First-principles data

ωB97M-V//PBE0-D3(BJ) predicts that the gas-phase reaction MoF6 + H2 → MoHF5 + HF (remark: not checked against measurements) has a one-step activation enthalpy at 298 K relative to the separated reactants of 168.8 kJ/mol, a ΔG‡ (298 K, 1 bar), one step, relative to separated reactants of 199 kJ/mol, a ΔG‡ (500 K, 1 bar), one step, relative to separated reactants of 221 kJ/mol and a ΔG‡ (700 K, 1 bar), one step, relative to separated reactants of 244 kJ/mol.
PBE0-D3(BJ)//ωB97X-D3(BJ) predicts that the gas-phase abstraction Co(tmeda)Cl2 + H → Co(CH3N(CH2)CH2CH2N(CH3)CH3)Cl2 + H2 (tmeda: tetramethylethylenediamine) (remark: the same calculation in ωB97M-V missed its lab check on activation energies; spin-contaminated) has a TS enthalpy relative to isolated reactants (triplet surface, T = 298 K) of 44.0 kJ/mol.